Computed values

When an interstitial titanium atom in monoclinic HfO2 (net spin 1 μB at charge +1 and 0 μB at charge 0) is calculated with DD-r2SCAN (remark: the spin is unsure; such values missed their lab check), the Franck–Condon shift dFC in charge state +1, from the geometry of charge state 0 is 0.93 eV, the electron–phonon coupling strength (Huang–Rhys factor) in charge state +1, from the geometry of charge state 0 is 29, the accepting-mode phonon energy ħΩ for charge state +1, along the +1/0 configuration coordinate is 25 meV, the Franck–Condon shift dFC in charge state 0, from the geometry of charge state +1 is 0.79 eV, the electron–phonon coupling strength (Huang–Rhys factor) in charge state 0, from the geometry of charge state +1 is 23 and the accepting-mode phonon energy ħΩ for charge state 0, along the +1/0 configuration coordinate is 25 meV. We ran r2SCAN on As on Si's site next to interstitial H in alpha-quartz SiO2 [P3221] (net spin 1 μB at charge +1 and 0 μB at charge 0, in a metastable form at charge 0) (remark: one charge is never the lowest (negative U); such values missed their lab check) and found that its Franck–Condon shift dFC in charge state +1, from the geometry of charge state 0 is 1.32 eV, its electron–phonon coupling strength (Huang–Rhys factor) in charge state +1, from the geometry of charge state 0 is 43, its accepting-mode phonon energy ħΩ for charge state +1, along the +1/0 configuration coordinate is 25 meV, its Franck–Condon shift dFC in charge state 0, from the geometry of charge state +1 is 1.71 eV, its electron–phonon coupling strength (Huang–Rhys factor) in charge state 0, from the geometry of charge state +1 is 57 and its accepting-mode phonon energy ħΩ for charge state 0, along the +1/0 configuration coordinate is 25 meV. When iridium incorporated on the silicon sublattice in beta-Si3N4 (net spin 2 μB at charge -1 and 1 μB at charge -2) is calculated with r2SCAN (remark: the spin is unsure; such values missed their lab check), the Franck–Condon shift dFC in charge state -1, from the geometry of charge state -2 is 0.83 eV, the electron–phonon coupling strength (Huang–Rhys factor) in charge state -1, from the geometry of charge state -2 is 41, the accepting-mode phonon energy ħΩ for charge state -1, along the -1/-2 configuration coordinate is 16 meV, the Franck–Condon shift dFC in charge state -2, from the geometry of charge state -1 is 0.77 eV, the electron–phonon coupling strength (Huang–Rhys factor) in charge state -2, from the geometry of charge state -1 is 28 and the accepting-mode phonon energy ħΩ for charge state -2, along the -1/-2 configuration coordinate is 22 meV. When chlorine incorporated on the carbon sublattice in 4H-SiC (on the hexagonal site of C, net spin 0 μB at charge +1 and 1 μB at charge 0) is calculated with HSE06 (remark: the spin is unsure; a lower electronic state was found; such values missed their lab check), the Franck–Condon shift dFC in charge state +1, from the geometry of charge state 0 is 0.70 eV, the electron–phonon coupling strength (Huang–Rhys factor) in charge state +1, from the geometry of charge state 0 is 13, the accepting-mode phonon energy ħΩ for charge state +1, along the +1/0 configuration coordinate is 51 meV, the Franck–Condon shift dFC in charge state 0, from the geometry of charge state +1 is 0.55 eV, the electron–phonon coupling strength (Huang–Rhys factor) in charge state 0, from the geometry of charge state +1 is 10 and the accepting-mode phonon energy ħΩ for charge state 0, along the +1/0 configuration coordinate is 47 meV. When the complex formed by nitrogen incorporated on the oxygen sublattice and the oxygen vacancy in InGaZnO4 [P2/m] (with its cations ordered, on the O site with 2 Ga + 2 Zn neighbours at a mean 1.99 Å and the O site with 2 Ga + 2 Zn neighbours at a mean 2.03 Å, net spin 1 μB at charge 0 and 0 μB at charge -1) is calculated with r2SCAN (remark: one charge is never the lowest (negative U); one charge would lose its carrier to a band; from an extrapolated curve; such values missed their lab check), the Franck–Condon shift dFC in charge state -1, from the geometry of charge state 0 is 0.80 eV and the electron–phonon coupling strength (Huang–Rhys factor) in charge state -1, from the geometry of charge state 0 is 31. We ran r2SCAN on osmium incorporated on the zirconium sublattice in baddeleyite (ZrO2) (net spin 0 μB at charge -2 and 1 μB at charge -3, in a metastable form at charge -2) (remark: a lower electronic state was found; one charge is never the lowest (negative U); such values missed their lab check) and found that its Franck–Condon shift dFC in charge state -2, from the geometry of charge state -3 is 0.76 eV, its electron–phonon coupling strength (Huang–Rhys factor) in charge state -2, from the geometry of charge state -3 is 18, its accepting-mode phonon energy ħΩ for charge state -2, along the -2/-3 configuration coordinate is 33 meV, its Franck–Condon shift dFC in charge state -3, from the geometry of charge state -2 is 0.79 eV, its electron–phonon coupling strength (Huang–Rhys factor) in charge state -3, from the geometry of charge state -2 is 18 and its accepting-mode phonon energy ħΩ for charge state -3, along the -2/-3 configuration coordinate is 35 meV. We ran HISS on Se on Si's site next to interstitial O in diamond cubic Si [Fd-3m] (net spin 0 μB at charge +2 and 1 μB at charge +1) (remark: such values missed their lab check) and found that its Franck–Condon shift dFC in charge state +2, from the geometry of charge state +1 is 0.22 eV, its electron–phonon coupling strength (Huang–Rhys factor) in charge state +2, from the geometry of charge state +1 is 8.8, its accepting-mode phonon energy ħΩ for charge state +2, along the +2/+1 configuration coordinate is 25 meV, its Franck–Condon shift dFC in charge state +1, from the geometry of charge state +2 is 0.08 eV, its electron–phonon coupling strength (Huang–Rhys factor) in charge state +1, from the geometry of charge state +2 is 4.6 and its accepting-mode phonon energy ħΩ for charge state +1, along the +2/+1 configuration coordinate is 17 meV. We ran HISS on Si on N's site in wurtzite GaN [P63mc] (net spin 1 μB at charge 0 and 0 μB at charge -1) (remark: such values missed their lab check) and found that its Franck–Condon shift dFC in charge state 0, from the geometry of charge state -1 is 0.58 eV, its electron–phonon coupling strength (Huang–Rhys factor) in charge state 0, from the geometry of charge state -1 is 12, its accepting-mode phonon energy ħΩ for charge state 0, along the 0/-1 configuration coordinate is 40 meV, its Franck–Condon shift dFC in charge state -1, from the geometry of charge state 0 is 0.63 eV, its electron–phonon coupling strength (Huang–Rhys factor) in charge state -1, from the geometry of charge state 0 is 13 and its accepting-mode phonon energy ħΩ for charge state -1, along the 0/-1 configuration coordinate is 44 meV.